Calculated properties

Task: estimate the r²SCAN+U result for Cs2FeScO4 (cesium iron scandium oxide) (space group C2, no. 5).
Answer: total magnetic moment per atom 0.00 μB per atom

Task: estimate the GGA-PBEsol result for Fe4Ni5Ge3 (iron nickel germanide) (space group I-4m2, no. 119).
Answer: total magnetic moment per atom 0.86 μB per atom

Q: What does r²SCAN+rVV10 give for CdFeI4 (space group I-4)?
A: The total magnetic moment per atom is 0.00 μB per atom.

Task: estimate the r²SCAN result for HfTa7WCu intermetallic (space group P4/nmm, no. 129).
Answer: total magnetic moment per atom 0.00 μB per atom

Task: estimate the r²SCAN result for YRh3Tl2 intermetallic (space group P-3m1, no. 164).
Answer: total magnetic moment per atom 0.00 μB per atom

Q: What does r²SCAN give for Ca3(SO4)2(TeO3) (space group P1)?
A: The total magnetic moment per atom is 0.00 μB per atom.

Q: What does r²SCAN give for Hf2N (space group P-3m1)?
A: The total magnetic moment per atom is 0.00 μB per atom.

Task: estimate the r²SCAN+rVV10 result for Co2OCl2 (space group I-4m2).
Answer: total magnetic moment per atom 0.00 μB per atom

Task: estimate the r²SCAN result for BeSiO3 (space group P4122).
Answer: total magnetic moment per atom 0.00 μB per atom

Task: estimate the GGA-PBE result for Cs4Ni3Cr3S8 (space group Cmm2).
Answer: total magnetic moment per atom 0.00 μB per atom

Task: estimate the r²SCAN+rVV10 result for PbMn2O3(CO3) (space group P-1, no. 2).
Answer: total magnetic moment per atom 0.20 μB per atom

Task: estimate the r²SCAN result for CuBeInS3 (space group P21).
Answer: total magnetic moment per atom 0.00 μB per atom

Q: What does r²SCAN give for Cu2HgGeS4 (space group Pc, no. 7)?
A: The total magnetic moment per atom is 0.00 μB per atom.

Q: What does r²SCAN give for RhRuTcO6 (rhodium ruthenium technetium oxide) (space group P42nm, no. 102)?
A: The total magnetic moment per atom is 0.00 μB per atom.

Task: estimate the r²SCAN result for Rb2LiGaF6 (rubidium lithium gallium fluoride) (space group Fm-3m, no. 225).
Answer: total magnetic moment per atom 0.00 μB per atom

Q: What does r²SCAN give for BaZn2Sb2 (space group P-3m1)?
A: The total magnetic moment per atom is 0.00 μB per atom.

Q: What does r²SCAN+U give for PbMnTc2O6 (lead manganese technetium oxide) (space group P42mc, no. 105)?
A: The total magnetic moment per atom is 0.00 μB per atom.

Q: What does GGA-PBE give for Lu3Pt (space group Pm-3m)?
A: The total magnetic moment per atom is 0.00 μB per atom.

Q: What does r²SCAN+rVV10 give for MnSbS2Br (space group C2/m, no. 12)?
A: The total magnetic moment per atom is 0.00 μB per atom.

Task: estimate the r²SCAN+U result for Li4Ti3O7 (space group P1).
Answer: total magnetic moment per atom 0.00 μB per atom

Task: estimate the r²SCAN result for ZrSiB (space group P63/mmc).
Answer: total magnetic moment per atom 0.00 μB per atom

Task: estimate the r²SCAN+D3 result for (H3O)SiH3F2 (space group P1, no. 1).
Answer: total magnetic moment per atom 0.00 μB per atom

Q: What does GGA-PBE give for Ba2CdTeO6 (space group R-3, no. 148)?
A: The total magnetic moment per atom is 0.00 μB per atom.

Q: What does r²SCAN give for CuMnTeO6 (space group C2, no. 5)?
A: The total magnetic moment per atom is 0.22 μB per atom.